* near-interface V_O–Cl complex for a-Al2O3 on ZnO(11-20), 0.5 Å from interface 1 on the amorphous Al2O3 side: HSE (remark: one site in one model; a lower structure may be missing; not checked against measurements) final-minus-initial energy of the passivation reaction, exchanging atoms with molecular Cl2, at E_F = E_v + E_g/2 of ZnO 0.58 eV, energy of passivation by HCl with release of 1/2 H2 (exothermic if negative), Fermi level at mid-gap of ZnO 1.56 eV
* amorphous In-Ga-Zn-O (In:Ga:Zn = 5:1:6), In atom (bonded to 5 O; 3.81 Å from the defect) at an O vacancy holding two H (charge +2; as one H on metal and a hydroxyl; the missing O was bonded to 2 In and 1 Ga; nearest metals Ga at 1.8 Å, In at 2.3 Å, In at 2.4 Å, Zn at 3.4 Å and Zn at 3.7 Å): r²SCAN (remark: not checked against measurements; a learned potential made the glass; without the cell's charged background, about 0.2 eV higher per unit of positive charge; with the core hole its sign may differ) initial-state In 1s core-level binding energy shift relative to the In average in the defect-free film 0.29 eV, initial-state In 1s core-level binding energy shift relative to the same atom in the defect-free structure -0.01 eV
* monoclinic HfO2 in P21/c, N on O's site next to interstitial Li, charge -1, spin 1/2, on the O site with 4 Hf at a mean 2.20 Å, about C1 symmetry, nucleus: N with 1 Li at 2.04 Å and 4 Hf at 2.13 to 2.23 Å, part of the defect, 3.95 Å from the atom with the most spin: HSE (remark: this charge is never the stable one) smallest-magnitude principal value of the ¹⁴N hyperfine tensor -0.73 MHz, intermediate-magnitude principal value of the ¹⁴N hyperfine tensor -0.95 MHz, A(¹⁴N) principal value (largest in magnitude) -1.06 MHz, core contribution to A_iso(¹⁴N) 0.26 MHz
* the reaction Ir(acac)(CO)2* → Ir(acac)(CO)* + CO* on Ir(211) precovered with 1.6 acac per nm², 1.82 nm² cell, acac: acetylacetonate: RPBE//rev-vdW-DF2 (remark: the layer rearranges into a higher form than its reference, and a lower one may exist; the layer has a lower arrangement that the search missed; the search may have missed a lower arrangement of the layer; the top lies below the separated reactants or products) intrinsic activation energy of the surface step, from the adsorbed reactant -0.07 eV
* amorphous In-Ga-Zn-O (In:Ga:Zn = 3:1:1), O vacancy holding one H (charge 0; as H on metal; the missing O was bonded to 2 In and 1 Zn; nearest metals In at 1.9 Å, Zn at 2.0 Å, In at 2.5 Å, Ga at 3.3 Å and In at 3.5 Å): HSE06 on r²SCAN geometries (remark: not checked against measurements; a learned potential made the glass; it may ionize in a larger cell; this form is never the stable one in HSE06) RMS field spread σ_B of the whole In, Ga and H EPR hyperfine pattern about its center of gravity 398.2 mT, root-mean-square width of the entire electron spin resonance spectrum arising from indium, gallium and hydrogen hyperfine interactions (neglecting the nucleus that broadens it most) 26.7 mT, spin participation number divided by the number of atoms in the cell (N ≈ 170) 0.032
* OH-covered SiO2 (101) surface (α-cristobalite model) with 4.9 (Si-O)3Si-OH groups per nm², etch step (*NH)(*O)2SiF + H2O(g) → (*O)2SiF(OH)···*NH2 (H2O adding across the Si-N back bond; NH in place of one of the site's O neighbours), lateral cell area of 1.63 nm²: HSE06-D3(BJ)//r²SCAN+rVV10 (remark: r2SCAN+rVV10 missed its lab check on barriers) reaction barrier with respect to the adsorbed reactant 1.58 eV, E_TS relative to the separated reactants 0.93 eV, activation energy of the reverse reaction 1.05 eV
* clean Mo(110), C atom (bonded to O and 3 C; C-O 1.42 Å, C-C 1.53 Å) of intact adsorbed Hf(OtBu)4, 0.65 nm⁻² coverage: RPBE ΔSCF on r²SCAN+rVV10 geometries (remark: its lab check passed, but had no case like this; the hole is probably overscreened in this small cell; a charge-transfer final state, so the main line may lie higher) C 1s binding energy (referenced to the Fermi level, calibrated to one measured line) 286.88 eV
* α-Al2O3 (0001) (hydroxylated, bridging OH: 15.3 nm⁻²), O atom (in Cl3HOW; bonded to H and W; accepting an H bond from O) of the adsorbed product of the step O-WCl4* + H2O → O-WCl3(OH)* + HCl (earlier: WCl5 binds at O-H and loses Cl as HCl), 0.73 nm⁻² coverage: HSE06 ΔSCF on r²SCAN+rVV10 geometries (remark: not checked against measurements; the product may have lower forms) shift in O 1s core ionisation energy relative to oxygen attached to 2 H in H2O gas -4.38 eV
* rutile TiO2 in P42/mnm, Mn on Ti's site, net spin 4 μB at charge -1 and 5 μB at charge -2: HISS (remark: depends on the cell's size) ΔQ (-1/-2) 2.15 amu^½ Å, largest atomic displacement between the -1 and -2 charge states 0.18 angstrom
* rearranged amorphous Si3N4 with F and NH, one impact of a neutral 25 eV Cl atom, normal incidence, impact parameter 1.77 Å to H (0.7 Å above the top) and 1.30 Å to N (at the top), slab at 0 K, depths below the host's highest atom, negative above it: r²SCAN molecular dynamics (remark: one trajectory, not a mean; a learned potential made the glass) kinetic energy (KE) of the bombarding particle after 46.8 fs 1.97 eV, kinetic energy (KE) of the bombarding particle after 96.7 fs 0.69 eV, kinetic energy (KE) of the bombarding particle after 170 fs 0.29 eV, kinetic energy (KE) of the bombarding particle after 250.4 fs 0.24 eV, kinetic energy (KE) of the bombarding particle after 331.2 fs 0.19 eV
* GaN (gallium nitride) in P63mc, N-site Se at a c-type TSD, screw dislocation, b = [0001], line parallel to b, lowest-energy core configuration found, 1 defect per 10.4 Å of dislocation length: r²SCAN (remark: not checked against measurements) charge transition level ε(+1/-1) at the dislocation core, relative to the bulk VBM 2.00 eV
* Rh(acac)(cod) adsorbed on Rh(100), acac: acetylacetonate, cod: 1,5-cyclooctadiene: rev-vdW-DF2 (remark: some starts fell apart, so it may be short-lived) shortest bond from adsorbate Rh to surface Rh 2.76 angstrom, shortest C–Rh bond length between adsorbate and surface 2.13 angstrom, shortest O–Rh bond length between adsorbate and surface 2.05 angstrom, shortest H–Rh bond length between adsorbate and surface 1.90 angstrom, r_max(C–C), adsorbate-internal bonds 1.54 angstrom, longest Rh-O bond length in the adsorbate 2.29 angstrom
* thermal ALD recipe for Ru on Ru(10-11) (Ru(acac)3 dose, purge, HCOOH dose, purge), doses: 10 Pa for 2 s then 100 Pa for 10 s, with 5 s purges, acac: acetylacetonate: a mean-field microkinetic model on r²SCAN+rVV10//rev-vdW-DF2 (worse than guessing on published processes) (remark: this model missed its lab check; the precursor already loosens a ligand as it lands; the model has no sink for the precursor's carbon, so any that stays limits growth; self-limited growth, with solid C favoured) net growth per cycle (GPC) of Ru at 300 °C 0.21 atoms/nm²
* elementary step Al(CH3)* + * → Al* + CH3* on RuAl(110) (Al/Ru termination): r²SCAN+rVV10//rev-vdW-DF2 (remark: the same calculation in rev-vdW-DF2 missed its lab check; the slab's lower magnetic state isn't used) intrinsic activation energy of the surface step, from the adsorbed reactant 0.97 eV
* hydroxylated cubic bixbyite Y2O3(111) (3.1 bridging OH/nm²), surface O atom (bonded to 3 Y, and to Mo of the adsorbate; 0.8 Å below the adsorbate-free surface's top heavy atom) beside reacted MoO2Cl2 (split into ClMoO2 (on O and Y) and Cl (on Y)), 0.52 nm⁻² coverage: HSE06 ΔSCF on r²SCAN+rVV10 geometries (remark: its lab check passed, but had no case like this; other products may be lower) binding energy E_b of the oxygen 1s level with respect to the vacuum level of the surface without adsorbates (calibrated to one measured line) 534.10 eV, O 1s BE shift from the substrate signal 1.29 eV
* the gas-phase dissociative ionization e⁻ + Te(OiPr)2 → Te(OiPr) + OiPr⁺ (rearranged) + 2 e⁻: B2GP-PLYP-D3(BJ)//ωB97X-D3(BJ) (remark: not checked against measurements) 0 K thermochemical limit for the reaction 8.08 eV
* Ga2O3 glass, reaction Ga-O + NH3 → Ga-NH2 + H-O of one molecule with one Ga-O bond, attack at the Ga of one GaO6 unit, 2.01 Å bond taken as typical, leaving O shared by 3 Ga at 112° and 136° to this bond: PBE0-D3(BJ) on r²SCAN+rVV10 geometries (remark: barely checked against measurements; a learned potential made the glass; other bonds change too; probably about 0.2 eV too low, to judge by coupled cluster on molecules; the search is unsure in glasses with a metal; includes a lasting rearrangement of the glass; a higher saddle may lie on the way) relative TS energy ΔE_TS (w.r.t. the gas-phase reactant and guest-free glass) 2.06 eV
* Ba/W co-doped orthorhombic Pbcn HfO2 with 6.25% Ba and 6.25% W on the cation sites, unstressed, disorder represented by a single Hf28Ba2W2O64 quasirandom cell: GGA-PBEsol (remark: not checked against measurements) relative energy with respect to the ferroelectric Pca2_1 phase 8.7 meV per formula unit
* amorphous In-Ga-Zn-O (In:Ga:Zn = 1:2:1), O atom (bonded to 1 Ga and 2 Zn; 3.28 Å from the defect) at an O vacancy holding one H (charge +1; as H on metal; the missing O was bonded to 1 In and 2 Ga; nearest metals Ga at 1.7 Å, In at 2.7 Å, Ga at 2.9 Å, Ga at 3.0 Å and Zn at 3.1 Å): HSE06 on r²SCAN geometries (remark: such values missed their lab check; a learned potential made the glass) ¹⁷O quadrupolar coupling constant C_Q 5.41 MHz
* the intermediate in the aqueous cleavage of the Ta-O bond of TaO(OH)2-OTaO(OH)2 (a cluster model of Ta2O5) by F⁻, 1 further explicit water, etchant at 1 mol/L, a path on which the metal first binds the new group; at this point: with the bond whole and a new group other than water on the metal: B3LYP-D4/C-PCM distance between the central Ta and the leaving O 1.948 angstrom, internuclear separation R(Ta–F) of the new bond 1.980 angstrom, ∠(new bond, bond to LG) 155 °
* HF2⁻-induced splitting of the Si–N bond of the water-solvated silicon nitride cluster Si(NH2)2(OH)-NHSiH3, no added explicit water, 1 mol L⁻¹ etchant, alternative associative mechanism to the lowest-lying path found: LC-ωPBE-D3(BJ)/SMD//B3LYP-D4 (remark: this method missed its lab check; with so few waters the barrier may be far off; ωB97M-V's Si-N barriers are far below those from measured etch rates) overall free-energy barrier ΔG‡ (25 °C, largest climb from the reactants or any earlier minimum) 90.1 kJ/mol
* diamond(100)-(2×1), with one H on each dimer atom, after replacing 4.0 H per nm² by Cl, removal of one surface atom as CCl(g), lateral cell area of 1.01 nm²: r²SCAN+rVV10 (remark: not checked against measurements; an upper bound) energy of removal at the most favourable site found, using surface ligands where any are needed 9.31 eV
* 4H-SiC, pair made of Mg incorporated on the Si sublattice and B incorporated on the Si sublattice (Mg_Si–B_Si), both on k sites of Si, spin moment 1 μB in charge state -2 and 0 μB in charge state -3, metastable in charge state -3: DD-r²SCAN (remark: the pair isn't bound at some charges; such values missed their lab check) vertical photoluminescence energy for electron capture at charge -2 0.75 eV, vertical optical transition energy for electron ionization at q = -3 1.63 eV, classical (Franck-Condon) emission energy for radiative hole capture at charge -3 1.87 eV, vertical optical ionization energy, hole to the valence band, initial charge state -2 2.75 eV
* clean Si(001)-2×1, band of the antisymmetric B-H stretch of BH2 bonded to Si and Sn (one mode per cell) at the reacting site after the step BH3(g) → BH2* + H* (at the two atoms of one dimer (bare Si and bare Sn)), 2.4 nm² cell: r²SCAN+rVV10 (remark: the product may have lower forms) wave number (harmonic) 2586 1/cm, anharmonic vibrational frequency in the Morse approximation 2483 1/cm, harmonic frequency with H replaced by D 1933 1/cm
* Ge-I, Ta at a substitutional site (Ta_Ge), charge state +1, off-site Ta (interstitial–vacancy-like), free-carrier scattering neglected, defect concentration 1×10²⁰ cm⁻³, 300 K, RTA: HSE06 (partly with r²SCAN force constants) + T-matrix and Boltzmann transport (remark: the same calculation in r2SCAN missed its lab check on dopants that give free carriers; from a small supercell, whose images affect the defect strongly) 50% accumulation frequency of the lattice thermal conductivity 0.82 THz, MFP below which phonons contribute 50% of the lattice thermal conductivity 1500 nm
* additional Ba atom in porous low-k organosilicate (SiCOH) containing two CH3 groups for every three Si, Fermi level in the centre of the gap: r²SCAN+rVV10 on r²SCAN geometries (remark: not checked against measurements; the glass is a bond-switching model) most stable charge state 2 e
* the first intermediate in the aqueous cleavage of the W-O bond of WO2(OH)-OWO2OH (a cluster model of WO3) by HF2⁻, 1 further explicit water, etchant at 1 mol/L, a path on which the metal first binds the new group; at this point: with the bond whole and a new group other than water on the metal: ωB97M-V/SMD//B3LYP-D4 W(central)–O(leaving) Wiberg index 0.71, charge of the central W in Knizia's intrinsic atomic orbital scheme 2.10 e, IAO-derived partial atomic charge on the O being displaced -0.83 e, Wiberg bond index of the newly formed W–F bond 0.60
* gaseous Y(NHMe)3, name: tris(methylamido)yttrium: ωB97M-V without VV10//ωB97X-D3(BJ) (remark: not checked against measurements) rotationally averaged electronic polarisability in the static limit 16.2 Å3
* oxidative addition reaction Rh(Me-amd)(CO)2(g) + CH4(g) → RhH(Me-amd)(CH3)(CO)2(g), Me-amd: N,N'-dimethylacetamidinate: transition-state theory with Eckart tunneling on ωB97M-V//ωB97X-D3(BJ) (remark: this method missed its lab check on rates; may be far slower at low pressure) log₁₀ of the rate coefficient in cm³ molecule⁻¹ s⁻¹ at 100 °C in the high-pressure limit -35.4, log₁₀ of the rate coefficient in cm³ molecule⁻¹ s⁻¹ at 200 °C in the high-pressure limit -30.6, log₁₀ of the rate coefficient in cm³ molecule⁻¹ s⁻¹ at 300 °C in the high-pressure limit -27.4, log₁₀ of the rate coefficient in cm³ molecule⁻¹ s⁻¹ at 400 °C in the high-pressure limit -25.1
* interstitial oxygen near the interface between amorphous HfO2 and the underlying amorphous InGaZnO4, 1.1 Å into the amorphous InGaZnO4 from interface 1, bonded to 1 Hf + 1 O + 1 Zn at charge +2, bonded to 2 In + 1 Zn at charge -2, Fermi level at the VBM of amorphous InGaZnO4, against O2 molecules: r²SCAN (remark: one site in one model; includes a wider rearrangement of the stack; the defect moves or rebonds away from this site; not converged with the cell's size; not checked against measurements) ΔH_f (q = +2) -0.16 eV, ΔH_f (q = -1) 1.08 eV, ΔH_f (q = -2) 1.87 eV
* wurtzite AlN, pair made of an Al vacancy defect and Sc incorporated on the Al sublattice (v_Al–Sc_Al), M_tot = 2 μ_B at q = +1, M_tot = 3 μ_B at q = 0, metastable state at q = 0: HSE (remark: the spin is unsure; may be a broken-symmetry spin state; the pair isn't bound at some charges) (+/0) charge transition level above the VBM 0.95 eV, (+/0) charge transition level below the CBM 4.65 eV
* amorphous In-Ga-Zn-O (In:Ga:Zn = 1:3:6), Zn atom (bonded to 3 O; 3.03 Å from the defect) at an O vacancy holding two H (charge +2; as one H on metal and a hydroxyl; the missing O was bonded to 2 Ga and 1 Zn; nearest metals Ga at 1.8 Å, Ga at 1.9 Å, Zn at 2.6 Å, Zn at 3.2 Å and Ga at 3.4 Å): LAK on r²SCAN geometries (remark: such values missed their lab check; a learned potential made the glass) ⁶⁷Zn quadrupole coupling C_Q (eQV_zz/h) 53.9 MHz